Simulation summary

Crystal; Case; Method; Remark; Result
amorphous In-Ga-Zn oxide (In:Ga:Zn = 3:1:1); "O vacancy (charge +1; the missing O was bonded to 4 In; nearest metals In at 1.9 Å, In at 2.1 Å, In at 2.3 Å, In at 2.8 Å and Zn at 3.8 Å)"; HSE06 on r2SCAN geometries; "not checked against measurements; a learned potential made the glass; the structure isn't a minimum in HSE06; this form is never the stable one in HSE06"; "square root of the second central moment of the full EPR spectrum due to In, Ga and H hyperfine interactions 239.5 mT; standard deviation of the complete electron paramagnetic resonance line shape from hyperfine coupling to all indium, gallium and hydrogen nuclei but the single largest contributor 98.7 mT; participation ratio P of the spin distribution (~170-atom cell, whole cell = 1) 0.054"
amorphous Ga-Zn oxide (Ga:Zn = 1:2); "interstitial H (charge 0; as H on metal; nearest metals Zn at 1.6 Å, Zn at 1.7 Å, Ga at 2.6 Å, Zn at 2.7 Å and Zn at 2.9 Å)"; LAK on r2SCAN geometries; "not checked against measurements; a learned potential made the glass; the structure isn't a minimum in HSE06; this form is never the stable one in HSE06"; "square root of the second central moment of the full EPR spectrum due to In, Ga and H hyperfine interactions 5.1 mT; standard deviation of the complete electron paramagnetic resonance line shape from hyperfine coupling to all indium, gallium and hydrogen nuclei but the single largest contributor 1.3 mT; participation ratio P of the spin distribution (~160-atom cell, whole cell = 1) 0.082"
a-In–Ga–Zn–O with cation ratio In:Ga:Zn = 2:1:3; "O vacancy (charge +1; the missing O was bonded to 3 In and 1 Zn; nearest metals Zn at 1.9 Å, In at 2.1 Å, In at 2.6 Å, In at 2.6 Å and In at 3.2 Å)"; HSE06 on r2SCAN geometries; "not checked against measurements; a learned potential made the glass; it may ionize in a larger cell; this form is never the stable one in HSE06"; "square root of the second central moment of the full EPR spectrum due to In, Ga and H hyperfine interactions 143.6 mT; standard deviation of the complete electron paramagnetic resonance line shape from hyperfine coupling to all indium, gallium and hydrogen nuclei but the single largest contributor 9.4 mT; participation ratio P of the spin distribution (~160-atom cell, whole cell = 1) 0.052"
amorphous In-Zn mixed oxide with a molar In-to-Zn ratio of 1:3; "interstitial H (charge 0; as H on metal; nearest metals Zn at 1.8 Å, Zn at 2.0 Å, In at 2.3 Å, In at 3.0 Å and Zn at 3.1 Å)"; LAK on r2SCAN geometries; "not checked against measurements; a learned potential made the glass; the structure isn't a minimum in HSE06; this form is never the stable one in HSE06"; "square root of the second central moment of the full EPR spectrum due to In, Ga and H hyperfine interactions 18.9 mT; standard deviation of the complete electron paramagnetic resonance line shape from hyperfine coupling to all indium, gallium and hydrogen nuclei but the single largest contributor 11.5 mT; participation ratio P of the spin distribution (~150-atom cell, whole cell = 1) 0.046"
a-In–Ga–Zn–O with cation ratio In:Ga:Zn = 5:1:6; "O vacancy holding two H (charge +1; as two H on metals; the missing O was bonded to 4 Zn; nearest metals Zn at 1.8 Å, Zn at 1.9 Å, Zn at 1.9 Å, Zn at 2.1 Å and Ga at 3.5 Å)"; HSE06 on r2SCAN geometries; "not checked against measurements; a learned potential made the glass; the structure isn't a minimum in HSE06; this form is never the stable one in HSE06"; "square root of the second central moment of the full EPR spectrum due to In, Ga and H hyperfine interactions 15.9 mT; standard deviation of the complete electron paramagnetic resonance line shape from hyperfine coupling to all indium, gallium and hydrogen nuclei but the single largest contributor 8.1 mT; participation ratio P of the spin distribution (~160-atom cell, whole cell = 1) 0.049"
melt-quenched amorphous InGaZnO4 (quench rate 270 K/ps); "O vacancy (charge +1; the missing O was bonded to 2 In, 1 Ga and 1 Zn; nearest metals Ga at 1.9 Å, Zn at 2.0 Å, In at 2.2 Å, In at 2.3 Å and In at 3.7 Å)"; LAK on r2SCAN geometries; "not checked against measurements; a learned potential made the glass; it may ionize in a larger cell; this form is never the stable one in HSE06"; "square root of the second central moment of the full EPR spectrum due to In, Ga and H hyperfine interactions 161.2 mT; standard deviation of the complete electron paramagnetic resonance line shape from hyperfine coupling to all indium, gallium and hydrogen nuclei but the single largest contributor 76.6 mT; participation ratio P of the spin distribution (~170-atom cell, whole cell = 1) 0.145"
amorphous Ga-Zn oxide (Ga:Zn = 1:5); "interstitial H (charge 0; as H on metal; nearest metals Zn at 1.6 Å, Zn at 1.7 Å, Zn at 2.6 Å, Zn at 2.7 Å and Ga at 3.3 Å)"; LAK on r2SCAN geometries; "not checked against measurements; a learned potential made the glass; the structure isn't a minimum in HSE06; this form is never the stable one in HSE06"; "square root of the second central moment of the full EPR spectrum due to In, Ga and H hyperfine interactions 5.7 mT; standard deviation of the complete electron paramagnetic resonance line shape from hyperfine coupling to all indium, gallium and hydrogen nuclei but the single largest contributor 1.4 mT; participation ratio P of the spin distribution (~150-atom cell, whole cell = 1) 0.117"
a-In–Ga–Zn–O with cation ratio In:Ga:Zn = 2:1:2; "interstitial H (charge 0; with a neutral H atom or a hole on O)"; DFT (r2SCAN); "not checked against measurements; a learned potential made the glass; such forms are almost never the stable ones; most sites ionize in HSE06"; "square root of the second central moment of the full In, Ga and H EPR hyperfine pattern (mean over 6 sites) 17.5 mT; narrowest overall EPR linewidth (standard deviation) from In, Ga and H hyperfine interactions across 6 sites 15.4 mT; maximum standard deviation of the full EPR spectrum due to In, Ga and H hyperfine coupling among 6 sites 21.4 mT; spread in overall ESR rms width from combined In, Ga and H hfs (1σ over 6 sites) 2.2 mT"
a-Ga2O3; "O vacancy (charge +1; the missing O was bonded to 3 Ga; nearest metals Ga at 1.7 Å, Ga at 1.9 Å, Ga at 2.0 Å, Ga at 3.1 Å and Ga at 3.4 Å)"; DFT (r2SCAN); "not checked against measurements; a learned potential made the glass; this form is never the stable one in HSE06"; "square root of the second central moment of the full EPR spectrum due to In, Ga and H hyperfine interactions 81.0 mT; standard deviation of the complete electron paramagnetic resonance line shape from hyperfine coupling to all indium, gallium and hydrogen nuclei but the single largest contributor 13.9 mT; participation ratio P of the spin distribution (~180-atom cell, whole cell = 1) 0.040"
a-In–Ga–Zn–O with cation ratio In:Ga:Zn = 1:2:1; "interstitial H (charge 0; as H on metal; nearest metals Ga at 1.7 Å, Ga at 2.7 Å, In at 2.9 Å, Ga at 3.0 Å and Ga at 3.1 Å)"; LAK on r2SCAN geometries; "not checked against measurements; a learned potential made the glass; this form is never the stable one in HSE06"; "square root of the second central moment of the full EPR spectrum due to In, Ga and H hyperfine interactions 21.1 mT; standard deviation of the complete electron paramagnetic resonance line shape from hyperfine coupling to all indium, gallium and hydrogen nuclei but the single largest contributor 12.8 mT; participation ratio P of the spin distribution (~170-atom cell, whole cell = 1) 0.030"
amorphous In-Zn mixed oxide with a molar In-to-Zn ratio of 1:2; "O vacancy (charge +1; the missing O was bonded to 2 In and 2 Zn; nearest metals Zn at 2.1 Å, Zn at 2.2 Å, In at 2.3 Å, In at 2.6 Å and Zn at 3.3 Å)"; LAK on r2SCAN geometries; "not checked against measurements; a learned potential made the glass; it may ionize in a larger cell; this form is never the stable one in HSE06"; "square root of the second central moment of the full EPR spectrum due to In, Ga and H hyperfine interactions 220.2 mT; standard deviation of the complete electron paramagnetic resonance line shape from hyperfine coupling to all indium, gallium and hydrogen nuclei but the single largest contributor 127.4 mT; participation ratio P of the spin distribution (~160-atom cell, whole cell = 1) 0.061"
amorphous Ga-Zn mixed oxide with a molar Ga-to-Zn ratio of 2:1; "O vacancy holding one H (charge 0; as H on metal; the missing O was bonded to 3 Ga; nearest metals Ga at 1.7 Å, Ga at 1.7 Å, Ga at 2.0 Å, Ga at 3.3 Å and Zn at 3.4 Å)"; LAK on r2SCAN geometries; "not checked against measurements; a learned potential made the glass; this form is never the stable one in HSE06"; "square root of the second central moment of the full EPR spectrum due to In, Ga and H hyperfine interactions 129.4 mT; standard deviation of the complete electron paramagnetic resonance line shape from hyperfine coupling to all indium, gallium and hydrogen nuclei but the single largest contributor 17.4 mT; participation ratio P of the spin distribution (~170-atom cell, whole cell = 1) 0.029"
amorphous In-Ga-Zn oxide (In:Ga:Zn = 1:4:1); "O vacancy holding one H (charge 0; with one electron trapped on metals)"; HSE06 on r2SCAN geometries; "not checked against measurements; a learned potential made the glass; such forms are almost never the stable ones; some sites may ionize in a larger cell; some sites aren't minima in HSE06"; "square root of the second central moment of the full In, Ga and H EPR hyperfine pattern (mean over 8 sites) 175.5 mT; narrowest overall EPR linewidth (standard deviation) from In, Ga and H hyperfine interactions across 8 sites 72.7 mT; maximum standard deviation of the full EPR spectrum due to In, Ga and H hyperfine coupling among 8 sites 540.8 mT; spread in overall ESR rms width from combined In, Ga and H hfs (1σ over 8 sites) 152.6 mT"
a-In–Ga–Zn–O with cation ratio In:Ga:Zn = 1:1:4; "O vacancy holding one H (charge 0; with one electron trapped on metals)"; HSE06 on r2SCAN geometries; "not checked against measurements; a learned potential made the glass; such forms are almost never the stable ones; some sites may ionize in a larger cell"; "square root of the second central moment of the full In, Ga and H EPR hyperfine pattern (mean over 4 sites) 104.2 mT; narrowest overall EPR linewidth (standard deviation) from In, Ga and H hyperfine interactions across 4 sites 5.7 mT; maximum standard deviation of the full EPR spectrum due to In, Ga and H hyperfine coupling among 4 sites 280.6 mT; spread in overall ESR rms width from combined In, Ga and H hfs (1σ over 4 sites) 121.4 mT"
amorphous In-Ga-Zn oxide (In:Ga:Zn = 1:3:2); "O vacancy (charge +1; the missing O was bonded to 1 In and 2 Ga; nearest metals In at 2.1 Å, Ga at 2.1 Å, Ga at 2.8 Å, Ga at 3.2 Å and Ga at 3.3 Å)"; LAK on r2SCAN geometries; "not checked against measurements; a learned potential made the glass; it may ionize in a larger cell; this form is never the stable one in HSE06"; "square root of the second central moment of the full EPR spectrum due to In, Ga and H hyperfine interactions 486.4 mT; standard deviation of the complete electron paramagnetic resonance line shape from hyperfine coupling to all indium, gallium and hydrogen nuclei but the single largest contributor 28.8 mT; participation ratio P of the spin distribution (~170-atom cell, whole cell = 1) 0.044"
a-In–Ga–Zn–O with cation ratio In:Ga:Zn = 5:1:3; "O vacancy (charge +1; the missing O was bonded to 3 In and 1 Zn; nearest metals Zn at 1.8 Å, In at 2.1 Å, In at 2.2 Å, In at 2.8 Å and Zn at 3.0 Å)"; DFT (r2SCAN); "not checked against measurements; a learned potential made the glass; it may ionize in a larger cell; this form is never the stable one in HSE06"; "square root of the second central moment of the full EPR spectrum due to In, Ga and H hyperfine interactions 158.2 mT; standard deviation of the complete electron paramagnetic resonance line shape from hyperfine coupling to all indium, gallium and hydrogen nuclei but the single largest contributor 44.6 mT; participation ratio P of the spin distribution (~170-atom cell, whole cell = 1) 0.108"